GGA-PBEsol gives Sn3NiEu (I4mm) (+0.8% biaxial strain parallel to (001)) a theoretical band gap of 0.00 eV. LDA predicts that Pd6RhV (P4/mmm) has a theoretical band gap of 0.00 eV.